ordered Sn0.5Ge0.5 [No. 51], P = 6 GPa
functional: DFT (r2SCAN)
distance from tin to the furthest atom in its first coordination sphere: 2.709 Å
(V − V0)/V0: -8.699 %